[PBEsol] Ge2ScSbTe5 (space group Cm): unit cell dimension a = 13.24 Å, unit-cell edge length b = 5.925 Å, c lattice constant = 9.313 Å, ρ_calc = 6.034 g/cm^3, nearest-neighbor distance averaged over all atoms = 2.810 Å, lattice parameter β (conventional cell) = 134.3 degrees
[PBE] Au2CuPt3 (100) surface (space group C2/m, monoclinic), 8.6 Å thick (remark: doubtful): density of states N(E) averaged over approximately E_F ± 0.2 eV = 0.708 states/eV per atom
[PBEsol] AgAl6 (space group C2/m, monoclinic): mean atomic volume = 16.4 Å³ per atom
[r2SCAN] GeSi4Sn (space group Imm2, orthorhombic): calculated lowest direct band-gap energy E_dir = 0.606 eV
[SCAN] corundum-type In2O3 (10-11) surface (space group R-3c, rhombohedral), 9.2 Å thick: electron affinity = 5.71 eV [measured: In2O3 (Ia-3): electron affinity 4.5 eV]
[PBE+D3] Al2BP3 (space group I-4m2) (remark: doubtful: it includes the strain energy of another functional's geometry): enthalpy of formation = -0.40 eV atom⁻¹
[r2SCAN] tetragonal BCr: unit cell dimension a = 2.903 Å, c lattice constant = 15.60 Å, ρ_calc = 6.346 g/cm^3, nearest-neighbor distance averaged over all atoms = 1.959 Å, minimum atomic pair distance r_min = 1.772 Å [measured: a = 2.94, c = 15.72 Å (MoB type (low-temperature modification)), density 6200 kg/m³, or 6.2 g/cm³ (tetragonal)]
[PBE0@PBE] InGa5Te6 (space group Cm), sheet, 2 layers: ionisation energy = 5.58 eV
[r2SCAN] Al6N5P (space group P3m1): density of states N(E) averaged over approximately E_F ± 0.4 eV = 0.062 states/eV per atom
[HSE06@PBE] MgCd2C3N6 (space group C2/m): calculated band gap = 3.60 eV
[PBE] B4Fe2Mo (001) surface (space group Immm, orthorhombic), 12.6 Å thick: density of states N(E) averaged over approximately E_F ± 0.2 eV = 0.499 states/eV per atom, spin polarization P close to the Fermi level = -47.88 %, maximum site-projected spin moment = 1.735 μB
[r2SCAN] PdPtSi2 (space group P4mm, tetragonal), aluminum substitutional on silicon (next to 4 Pd and 2 Pt), site fraction 1/16: density of states N(E) averaged over approximately E_F ± 0.4 eV = 0.172 states/eV per atom